Computed values

With RPBE//rev-vdW-DF2, we obtain for Ru(10-15) with adsorbed CH3NC(CH3)NCH (remark: the same calculation in rev-vdW-DF2 missed its lab check) a formation energy (against CH4(g), NH3(g) and H2(g)) of 5.40 eV. With optB88-vdW//rev-vdW-DF2, we obtain for Mo(110) with adsorbed CH2CCCCH (remark: the same calculation in rev-vdW-DF2 missed its lab check) a formation energy (against CH4(g) and H2(g)) of 4.42 eV. Calculations on Rh(111) with adsorbed RhO with optB88-vdW//rev-vdW-DF2 (remark: the same calculation in rev-vdW-DF2 missed its lab check) yield a formation energy (against Rh(s), H2O(g) and H2(g)) of 1.91 eV. With DD-PBE0, we obtain for N on O's site in amorphous InGaZnO4 (cooled at 270 K/ps) (at an O site originally bonded to Ga at 1.90 Å, Ga at 2.04 Å, In at 2.12 Å, In at 2.30 Å, Fermi level at the conduction band minimum, against ½N2 and ½O2) (remark: a learned potential made the glass; not checked against measurements, and a related check on crystals missed; one site in one model) a formation energy (charge +1) of 5.60 eV and a formation energy (charge -1) of 3.63 eV.